DFT results

thallium lead fluoride Tl₃PbF₅ (space group P4/nmm); r²SCAN+rVV10; V/N: 20.5 Å³/atom
chromium nickel silicide CrNi₃Si₄ (space group R3); DFT-PBE; density: 6.09 g/cm^3; energy above the convex hull of competing phases: 41 meV per atom; cohesive energy (E_coh): 5.01 eV per atom; density of states at the Fermi energy: 0.29 per eV per atom